Calculated properties

Task: estimate the r2SCAN meta-GGA result for Hf2Pd [Fd-3m, No. 227].
Answer: reflectance (450 nm) 50 %, reflectance (550 nm) 49 %, reflectance (633 nm) 47 % and reflectance (650 nm) 46 %

Q: What does r2SCAN+rVV10 give for Ca6Sn2NS [Fm-3m, No. 225]?
A: The reflectance (450 nm) is 31 %, the reflectance (550 nm) is 37 %, the reflectance (633 nm) is 32 % and the reflectance (650 nm) is 30 %.

Q: What does r2SCAN meta-GGA give for Sr3Pd3In [Cmcm, No. 63]?
A: The reflectance (450 nm) is 40 %, the reflectance (550 nm) is 49 %, the reflectance (633 nm) is 55 % and the reflectance (650 nm) is 56 %.

Task: estimate the r2SCAN meta-GGA result for CoPd [Pmma, No. 51].
Answer: reflectance (450 nm) 61 %, reflectance (550 nm) 64 %, reflectance (633 nm) 67 % and reflectance (650 nm) 66 %

Task: estimate the r2SCAN meta-GGA result for MgZn4Al [F-43m, No. 216].
Answer: reflectance (450 nm) 85 %, reflectance (550 nm) 88 %, reflectance (633 nm) 88 % and reflectance (650 nm) 88 %

Task: estimate the r2SCAN+U result for SrMn4F12 [Im-3m, No. 229].
Answer: reflectance (450 nm) 0.0 %, reflectance (550 nm) 5 %, reflectance (633 nm) 55 % and reflectance (650 nm) 57 %

Q: What does r2SCAN meta-GGA give for LaRhGa4Ge2 [P4/mmm, No. 123]?
A: The reflectance (450 nm) is 54 %, the reflectance (550 nm) is 55 %, the reflectance (633 nm) is 60 % and the reflectance (650 nm) is 60 %.

Q: What does r2SCAN meta-GGA give for Ho3Ru2Ge3 [Cmcm]?
A: The reflectance (450 nm) is 43 %, the reflectance (550 nm) is 44 %, the reflectance (633 nm) is 45 % and the reflectance (650 nm) is 45 %.

Task: estimate the r2SCAN meta-GGA result for Mg3TaRh4 [R-3m, No. 166].
Answer: reflectance (450 nm) 51 %, reflectance (550 nm) 49 %, reflectance (633 nm) 55 % and reflectance (650 nm) 56 %

Q: What does r2SCAN meta-GGA give for Nb3V2Mo3 [Immm, No. 71]?
A: The reflectance (450 nm) is 56 %, the reflectance (550 nm) is 60 %, the reflectance (633 nm) is 63 % and the reflectance (650 nm) is 63 %.

Task: estimate the r2SCAN meta-GGA result for Cu2GeTe2S [Imm2, No. 44].
Answer: reflectance (450 nm) 31 %, reflectance (550 nm) 25 %, reflectance (633 nm) 29 % and reflectance (650 nm) 30 %

Q: What does r2SCAN meta-GGA give for TiNbZn [P4/nmm]?
A: The reflectance (450 nm) is 57 %, the reflectance (550 nm) is 57 %, the reflectance (633 nm) is 64 % and the reflectance (650 nm) is 67 %.

Q: What does r2SCAN meta-GGA give for Ca3PtAu2 [Cmmm, No. 65]?
A: The reflectance (450 nm) is 51 %, the reflectance (550 nm) is 62 %, the reflectance (633 nm) is 60 % and the reflectance (650 nm) is 58 %.

Task: estimate the r2SCAN meta-GGA result for SrCuZnGe2 [I-4m2, No. 119].
Answer: reflectance (450 nm) 50 %, reflectance (550 nm) 46 %, reflectance (633 nm) 42 % and reflectance (650 nm) 42 %

Task: estimate the r2SCAN meta-GGA result for LaIr6Si4 [P-6m2, No. 187].
Answer: reflectance (450 nm) 47 %, reflectance (550 nm) 51 %, reflectance (633 nm) 47 % and reflectance (650 nm) 47 %

Q: What does r2SCAN meta-GGA give for LaNiAuGe2 [I-4m2]?
A: The reflectance (450 nm) is 47 %, the reflectance (550 nm) is 48 %, the reflectance (633 nm) is 45 % and the reflectance (650 nm) is 45 %.